| Compound | Space group | Case | Functional | Integrated spin density summed over all Si sites [electrons] | Integrated spin density summed over all Ta sites [electrons] |
|---|---|---|---|---|---|
| diamond cubic Si | Fd-3m | Ta on Si's site, charge 0, spin 1/2, about D2d symmetry | HSE06 hybrid DFT | 0.27 | 0.73 |